DFT results

Q: What does r²SCAN+rVV10 give for the etch step (*O)3Si(OCH3) + H2O(g) → (*O)2Si(OCH3)(OH) + *OH (H2O breaking the Si-O back bond) on α-cristobalite SiO2(101) with 4.9 single silanols per nm² (1.63 nm² cell)?
A: The length of the newly formed Si–O bond in the product is 1.61 angstrom and the length of the newly formed O–H bond in the product is 0.97 angstrom.

Q: What does HISS give for the F_O defect in a-Ga-Zn-O (Ga/Zn = 1/1) (on a fourfold O site with Ga (1.92, 1.96 Å) and Zn (2.00, 2.21 Å) neighbors in the pristine host, Fermi energy at the conduction band edge, with respect to ½F₂ and ½O₂) (remark: a learned potential made the glass; not checked against measurements; one site in one model)?
A: The energy required to form the defect in charge state +1 is 0.24 eV.

Q: What does r²SCAN+rVV10 give for a 4-atom Mo cluster on bare Si0.5Ge0.5(100), with buckled dimers (p(2×2)) (unreacted with the surface) (remark: this method missed its lab check; may include a change of the surface itself; an atom lies within the surface; a much lower form may have been missed; rests on an intact structure that is metastable against reacting with the surface; the heaped form may be barely stable, or a saddle; the flat form isn't level)?
A: The energy of the heaped or upright form less the flat-lying form is 0.70 eV.

Q: What does r²SCAN+rVV10 give for w-Al₀.₈₃Sc₀.₁₇N:Lu with Lu at 16.7% of cation sites (zero stress, one Al₃₂Sc₈Lu₈N₄₈ special quasirandom structure (SQS))?
A: The mean Z*_⊥(N), perpendicular to c is -2.73 e and the mean BEC of N along c is -2.89 e.

Task: estimate the HSE06 result for nitrogen in an interstitial position next to nitrogen in an interstitial position in baddeleyite-type HfO₂ (charge -1, spin 1/2, about Ci symmetry, nucleus: O with 4 Hf at 2.15 to 2.26 Å, 4.54 Å from the atom with the most spin, mean of 2 alike).
Answer: ¹⁷O Fermi contact term -2.54 MHz, anisotropic part b of the ¹⁷O hyperfine interaction (A∥ = a_iso + 2b) -0.51 MHz, eQV_zz/h at the ¹⁷O nucleus -0.84 MHz, quadrupole asymmetry parameter 0.86, net spin within the atom's Voronoi cell 0.003 electrons and p-projected spin magnetization within the atom's PAW sphere 0.002 electrons

Q: What does r²SCAN+rVV10 give for a single Ru adatom on Ta(110) with Ag in a quarter of its top layer (remark: this method missed its lab check on metal adatoms; the added element's arrangement is assumed)?
A: The energy change on adsorbing an isolated atom on the surface (negative if bound) is -6.447 eV.

Q: What does ωB97M-V//ωB97X-D3(BJ) give for the gas-phase dissociation ZnMe(OiPr)⁺ → ZnMe⁺ + OiPr (remark: not checked against measurements)?
A: The reaction energy for dissociation at 0 K is 2.25 eV.

Q: What does r²SCAN+rVV10 give for the reaction In* + 3 CH3COOH(g) → In vacancy holding 3 H + In(CH3COO)3(g) at a top In atom (originally bonded to 5 O) on adsorbate-free In₂O₃(111) (bixbyite) (1.78 nm^2 surface supercell) (remark: this method missed its lab check on which materials etch)?
A: The ΔE_overall per atom removed is -1.02 eV.

Q: What does r²SCAN give for nitrogen trapped by the scandium vacancy in ScAl₃ [No. 221] (N coordination: 4 Al + 1 Sc, vacancy E_f included, N ref.: NH₃ with H₂ evolved, Sc ref.: pure element) (remark: not checked against measurements)?
A: The E_sol (no ZPE) is 2.55 eV and the ZPE-corrected solution energy is 2.12 eV.

Task: estimate the r²SCAN result for an O atom (bonded to 1 In, 1 Ga and 2 Zn; 2.47 Å from the defect) at interstitial H (charge -1; as H on metal; nearest metals Zn at 1.6 Å, Zn at 1.7 Å, In at 3.2 Å, In at 3.4 Å and Zn at 3.4 Å) in low-density amorphous structure of InGaZnO₄ at 5.53 grams per cubic centimetre (remark: such values missed their lab check; a learned potential made the glass; usually not the lowest form at this charge).
Answer: C_Q(¹⁷O) 2.89 MHz and η (EFG) 0.58

Task: estimate the HSE06+rVV10 on r²SCAN+rVV10 geometries result for lone nickel atom on a free-standing one-layer 1T-PtS₂ membrane with two S vacancies, one in each face and as near each other as possible (remark: not checked against measurements; the empty opening is metastable; assumes that the spin changes freely; leaving the opening costs more).
Answer: barrier to cross the sheet from its landing position 0.67 eV

Task: estimate the r²SCAN+rVV10 result for the reaction Cu* + Cl* + CH3COOH(g) → Cu(CH3COO)* + HCl(g) at a top Cu atom (originally bonded to 3 Cl) on CuCl(110) (1.60 nm² cell) (remark: not checked against measurements; the whole slab distorted, so it may not be the real surface).
Answer: ligand-uptake reaction energy 0.46 eV

Task: estimate the r²SCAN result for Mg and Ta co-doped wurtzite GaN (8.33% and 4.17% of cation sites, respectively) (zero stress, one Ga₄₂Mg₄Ta₂N₄₈ special quasirandom structure (SQS)) (remark: not checked against measurements).
Answer: basal-plane static dielectric constant at fixed strain 9.88 and ε_zz (static, z ∥ c) at constant strain 11.03

Task: estimate the scalar-relativistic LDA result for an isolated pair of neutral Zn and Ta atoms (lowest electronic state found, head-on collision, by centre-of-mass energy) (remark: not checked against measurements; lacks spin-orbit coupling, which matters here).
Answer: minimum interatomic separation R_min in a collision at 1 eV 2.015 angstrom, minimum interatomic separation R_min in a collision at 3 eV 1.856 angstrom, minimum interatomic separation R_min in a collision at 10 eV 1.611 angstrom, minimum interatomic separation R_min in a collision at 30 eV 1.359 angstrom and minimum interatomic separation R_min in a collision at 100 eV 1.093 angstrom

Task: estimate the harmonic transition-state theory on RPBE//rev-vdW-DF2 result for the surface reaction Al(C₂H₅)₂* + CuI* ⟶ Al(C₂H₅)₂I* + Cu* on the Al-terminated (001) slab of θ-phase CuAl₂.
Answer: log10(k_f/s⁻¹) at 200 °C, per site at unit coverages 3.7, log10(k_f/s⁻¹) at 300 °C, per site at unit coverages 5.1 and log10(k_f/s⁻¹) at 400 °C, per site at unit coverages 6.1

Q: What does r²SCAN with HSE06 band edges give for Bi on Ga's site in β-Ga2O3 [C2/m] (on the 4i site with 6 O neighbours at a mean 2.00 Å) (remark: spin-orbit coupling matters here, and is left out; the host's gap may be too narrow)?
A: The charge-state transition level (+2/+1) referenced to the VBM is 1.82 eV, the charge-state transition level (+2/+1) under the CBM is 2.38 eV, the charge-state transition level (+1/0) referenced to the VBM is 2.12 eV and the charge-state transition level (+1/0) under the CBM is 2.08 eV.

Task: estimate the LDA on r²SCAN+rVV10 geometries result for a short-circuited capacitor of tetragonal P4mm BaTiO₃(001) with Rh-terminated RhAl(001) electrodes (monodomain ferroelectric of 17 cation planes with TiO₂ terminations, CsCl-type RhAl epitaxially strained to it, atomically sharp interfaces) (remark: not checked against measurements; the electrode is strained by up to 5.7%; carriers spilled into the film in r2SCAN+rVV10, so barriers and fields reflect a pinned band edge, not the interface).
Answer: out-of-plane electric field in the film (negative when opposite to the polarization) -1.3 MV/cm

Q: What does HSE06 give for a potassium dopant on an aluminum site in AlN?
A: The spectral width of the emission at T = 300 K (e⁻ capture, initial q = -1) is 0.64 eV.

Q: What does ωB97M-V//ωB97X-D3(BJ) give for the gas-phase dissociative electron attachment e⁻ + InCl2(NMe3) → InCl(NMe3) + Cl⁻ (remark: not checked against measurements)?
A: The E_th (thermochemical, 0 K) is -1.15 eV.

Task: estimate the RPBE result for a regular Si-O bond near the interface of amorphous SiO2 on amorphous InGaZnO4 (0.1 Å into the amorphous InGaZnO4 from interface 2, total charge 0, reaction: Si-O + H2 → Si-H + H-O) (remark: one path at one site in one model; an end point may not be fully relaxed; more than one step, with one saddle converged; not checked against measurements).
Answer: transition-state energy relative to the isolated neutral site and gas-phase H₂ 2.50 eV

Q: What does HSE06 on r²SCAN geometries give for an In atom (bonded to 6 O; 3.15 Å from the defect) at interstitial H (charge -1; as H on metal; nearest metals Zn at 1.7 Å, In at 2.0 Å, Ga at 2.7 Å, In at 3.2 Å and In at 3.3 Å) in non-crystalline In–Ga–Zn oxide with [In]:[Ga]:[Zn] = 2:1:1 (remark: such values missed their lab check, which had only other elements; a learned potential made the glass; usually not the lowest form at this charge)?
A: The ¹¹⁵In C_Q is 218 MHz.

Q: What does r²SCAN ΔSCF on r²SCAN+rVV10 geometries give for a Ge atom (bonded to 3 Cu of the surface) of reacted GeI4 (split into GeI (on Cu) and 3 × I (on Cu)) on bare Cu(111) (coverage 1.14 per nm²) (remark: its lab check passed, but had no case like this; a 3p hole stands in for the 3d one; other products may be lower)?
A: The Fermi-referenced Ge 3d5/2 XPS binding energy calibrated to a single measured peak is 28.72 eV.

Task: estimate the r²SCAN result for an O atom (bonded to 4 Zn at 1.93 to 2.25 Å) in amorphous In-Ga-Zn oxide (In:Ga:Zn = 1:1:4) (defect-free, quenched sample 1) (remark: such values missed their lab check; a learned potential made the glass).
Answer: C_Q(¹⁷O) 2.04 MHz and η (EFG) 0.84

Task: estimate the optB88-vdW//rev-vdW-DF2 result for bond scission in adsorbed CH₃NH yielding CH₃N* + H* on the Ni/Si termination of NiSi(010) (Miller indices for b < a < c) (remark: not checked against measurements).
Answer: energy change of the surface reaction, each species adsorbed on its own -0.30 eV